Computed values

Pb5SeS4 (C2/m, No. 12); r²SCAN+rVV10; mean energy of the filled sulfur 3p states measured from the valence band edge: -2.74 eV
Tl2ScSbTe4 (P2/m, No. 10); r²SCAN+rVV10; mean energy of the filled antimony 5s states measured from the valence band edge: -9.27 eV; Sb 5p orbital occupancy per atom: 2.7; Te 5s orbital occupancy per atom: 1.8; mean energy of the filled tellurium 5s states measured from the valence band edge: -11.46 eV; Te 5p orbital occupancy per atom: 4.5; mean energy of the filled tellurium 5p states measured from the valence band edge: -2.87 eV
K3Tl3MgBr8 (R-3m); r²SCAN+rVV10; mean energy of the filled bromine 4p states measured from the valence band edge: -1.60 eV
Sr2U(SeH)Se4 (Cmc21, No. 36); r²SCAN+rVV10; mean energy of the filled selenium 4p states measured from the valence band edge: -1.83 eV
YAg3Te3 (R-3, No. 148); r²SCAN+rVV10; mean energy of the filled tellurium 5p states measured from the valence band edge: -2.83 eV
RbMgPuSe3 (Cmcm, No. 63); r²SCAN+rVV10; mean energy of the filled selenium 4p states measured from the valence band edge: -2.34 eV
CsAgHfBr6 (P-31c, No. 163); r²SCAN+rVV10; mean energy of the filled bromine 4p states measured from the valence band edge: -2.21 eV
Cs2ThI4Br2 (C2/m, No. 12); r²SCAN+rVV10; mean energy of the filled iodine 5p states measured from the valence band edge: -1.00 eV; Br 4p orbital occupancy per atom: 5.4; mean energy of the filled bromine 4p states measured from the valence band edge: -1.65 eV
K3AlBi2 (Ibam); r²SCAN+rVV10; mean energy of the filled bismuth 6p states measured from the valence band edge: -1.22 eV
Hg11Ga4P4Cl16 (C2/m, No. 12); r²SCAN+rVV10; mean energy of the filled phosphorus 3p states measured from the valence band edge: -2.73 eV; Cl 3p orbital occupancy per atom: 5.5; mean energy of the filled chlorine 3p states measured from the valence band edge: -2.69 eV
CuBe2GaSe4 (I-42m, No. 121); r²SCAN; mean energy of the filled selenium 4p states measured from the valence band edge: -3.66 eV
SrIn2Se2S2 (Cccm, No. 66); r²SCAN+rVV10; mean energy of the filled sulfur 3p states measured from the valence band edge: -1.78 eV
Cd2SiTe4 (I-42m, No. 121); r²SCAN+rVV10; mean energy of the filled tellurium 5p states measured from the valence band edge: -1.99 eV
IrSbS4 (C2/m); r²SCAN+rVV10; mean energy of the filled sulfur 3p states measured from the valence band edge: -3.25 eV
La6MnGe2S14 (P3, No. 143); r²SCAN; mean energy of the filled germanium 4s states measured from the valence band edge: -10.49 eV; Ge 4p orbital occupancy per atom: 2.2; S 3p orbital occupancy per atom: 4.7; mean energy of the filled sulfur 3p states measured from the valence band edge: -2.54 eV
RbTlTeCl6 (P-31c, No. 163); r²SCAN+rVV10; mean energy of the filled tellurium 5s states measured from the valence band edge: -10.92 eV; Te 5p orbital occupancy per atom: 2.6; Cl 3p orbital occupancy per atom: 5.5; mean energy of the filled chlorine 3p states measured from the valence band edge: -2.36 eV
Cs3NaNp2Te6 (C2/m, No. 12); r²SCAN+rVV10; mean energy of the filled tellurium 5s states measured from the valence band edge: -9.71 eV; Te 5p orbital occupancy per atom: 4.7; mean energy of the filled tellurium 5p states measured from the valence band edge: -1.15 eV
Rb3LiNp2S6 (C2/m, No. 12); r²SCAN+rVV10; mean energy of the filled sulfur 3p states measured from the valence band edge: -1.82 eV
AgGaTeS (Cc); r²SCAN+rVV10; mean energy of the filled tellurium 5s states measured from the valence band edge: -11.16 eV; Te 5p orbital occupancy per atom: 4.4; mean energy of the filled tellurium 5p states measured from the valence band edge: -2.54 eV; S 3p orbital occupancy per atom: 4.7; mean energy of the filled sulfur 3p states measured from the valence band edge: -3.68 eV
PaSe2BrCl (P-1); r²SCAN+rVV10; mean energy of the filled bromine 4p states measured from the valence band edge: -4.09 eV; Cl 3p orbital occupancy per atom: 5.2; mean energy of the filled chlorine 3p states measured from the valence band edge: -4.90 eV
Cs2HfTe3 (Cmcm, No. 63); r²SCAN+rVV10; mean energy of the filled tellurium 5p states measured from the valence band edge: -1.74 eV
CsGe2SbCl8 (P-1, No. 2); r²SCAN+rVV10; mean energy of the filled antimony 5s states measured from the valence band edge: -7.40 eV; Sb 5p orbital occupancy per atom: 1.9; Cl 3p orbital occupancy per atom: 5.4; mean energy of the filled chlorine 3p states measured from the valence band edge: -2.58 eV
Rb3NaCe2Te6 (C2/m, No. 12); r²SCAN+rVV10; mean energy of the filled tellurium 5s states measured from the valence band edge: -9.41 eV; Te 5p orbital occupancy per atom: 4.7; mean energy of the filled tellurium 5p states measured from the valence band edge: -0.99 eV
NaLiAc2Te4 (P2/m, No. 10); r²SCAN+rVV10; mean energy of the filled tellurium 5p states measured from the valence band edge: -1.41 eV